Calculated properties

LDA predicts that Sc-doped monoclinic ZrO2 (P21/c) with 6.25% of cation sites doped, charge-compensating O vacancies on 1.56% of O sites and uncompensated O vacancies on a further 3.12% (fully relaxed Zr30Sc2O61 supercell, one special quasi-random structure) (remark: not checked against measurements; the gap is narrow, which makes responses unsure) has a mean static permittivity (at fixed strain) of 20.0, a mean optical permittivity of 6.17, a lowest principal static permittivity (at fixed strain) of 16.8, a middle principal static permittivity (at fixed strain) of 20.8 and a highest principal static permittivity (at fixed strain) of 22.5.
LDA predicts that a (100) superlattice of rutile TiO2 and ZrO2 (5 and 1 cation planes in turn, stress-free, space group P2, the ideal rutile cell's axes, single domain at 0 K and fixed strain) (remark: the same calculation in r2SCAN+rVV10 missed its lab check; the rutile cell can't hold a distortion that may lower it; functionals disagree on how polar it is; the cell is polar, so this may be a frozen ferroelectric's response; its symmetry isn't settled; undoped rutile TiO2 comes out much too soft) has a mean static permittivity of 3070, a static permittivity normal to the layers of 127, a static permittivity along a of 127, a static permittivity along b of 158 and a static permittivity along c of 8940.